Computed values

Formula & Space group & Theory & Enthalpy of formation [eV atom⁻¹] \\
\hline
NaTaN2 & R-3m & r²SCAN & -1.13 \\
Li$_3$RbBr$_4$ & I-42m & r²SCAN & -1.76 \\
Gd$_4$CO$_4$ & R-3m & r²SCAN & -2.84 \\
ZnLa$_2$O$_4$ & Cmce & r²SCAN & -3.04 \\
C$_2$NS$_2$Br$_3$ & P-1 & r2SCAN+D4 & 0.21 \\
Be$_3$Ti$_4$Si$_3$ & P2$_1$/m & r²SCAN & -0.59 \\
K2Pb2Ge2O7 & P-3 & r²SCAN & -1.76 \\
Pb2LuTaO6 & I4 & r2SCAN+rVV10 & -2.64 \\